Simulation summary

Within HSE06 on r²SCAN geometries, an H atom (neighbours Zn at 1.81 Å (which has 4 O), Zn at 1.94 Å (4 O); nearest O at 2.32 and 2.58 Å) with the most spin in its sphere at interstitial H (charge 0; as H on metal; nearest metals Zn at 1.8 Å, Zn at 1.9 Å, Ga at 2.5 Å, Zn at 2.8 Å and Ga at 3.2 Å) in a-InGaZnO4 cooled at a rate of 3 × 10¹² K/s (remark: a learned potential made the glass; the structure isn't a minimum in HSE06; this form is never the stable one in HSE06) is found to have a net s spin on the atom (in its PAW sphere) of 0.229 electrons.

Within ωB97M-V//ωB97X-D3(BJ), gaseous GaCl (name: gallium monochloride) is found to have a Ga 4s share of the orbital emptied by vertical ionization of 44 %, a Cl 3p share of the orbital emptied by vertical ionization of 42 %, a Ga 4p share of the orbital emptied by vertical ionization of 12 % and a root-mean-square radius of the orbital emptied by vertical ionization of 1.9 Å.